With DFT (PBEsol), we obtain for the (1 0 0) surface of TaV5C4 [#12] (d_slab = 6.1 Å) a density of states within about 0.2 eV of the Fermi energy of 1.053 states/eV per atom.
Calculations on a (100) thin film of Mn2Pt5Zn (~8 Å thick ({110} of the parent cubic lattice)) with r2SCAN meta-GGA yield a density of states within about 0.2 eV of the Fermi energy of 0.582 states/eV per atom, a spin polarisation near the Fermi level of -10.57 % and a highest spin magnetic moment among all atomic sites of 4.337 μ_B.